DFT-PBEsol run on ScPS2Se2 [C2] finished: hole mass (harmonic mean over directions) = 1.083 m_e, shear modulus (Hill average) = 15.25 GPa, Young's modulus (Hill average) = 38.63 GPa, Poisson's ratio (Hill average) = 0.267, longitudinal speed of sound in a polycrystal = 3.725 km/s
r2SCAN+D3(BJ) run on BiInSb2S6 [Cm] finished: hole mass (harmonic mean over directions) = 0.736 m_e